PBEsol ΔSCF on r2SCAN+rVV10 geometries run on hydroxylated wurtzite ZnO(0001) (5.6 bridging OH/nm²), surface Zn atom (bonded to 4 O; 1.2 Å below the adsorbate-free surface's top heavy atom; one of 3 alike) beside reacted B2H6 (rearranged), surface coverage 0.92 nm⁻² (remark: its lab check passed, but had no case like this; the slab has an unscreened polarization field; the slab's own field lowers the top's lines by roughly 0.2 eV against the substrate's; other products may be lower) finished: core-level Zn 2p3/2 binding-energy shift (relative to the substrate's own line) = 0.39 eV